Calculated properties

Formula, System, Theory, Remark, Quadrupole coupling C_Q of ¹⁷O [MHz]
amorphous InGaZnO4, "O atom (bonded to 2 In, 1 Ga and 1 Zn; to 2 In and 2 Ga without the defect; 2.80 Å from the defect) at an O vacancy holding one H (charge -1; as H on metal; the missing O was bonded to 1 In and 2 Ga; nearest metals Ga at 1.5 Å, Zn at 1.6 Å, Zn at 2.3 Å, Ga at 2.5 Å and Ga at 3.0 Å)", LAK on r2SCAN geometries, "such values missed their lab check; a learned potential made the glass; metals trap two of the electrons, and in HSE06 such forms are almost never as stable as charge +1", 3.63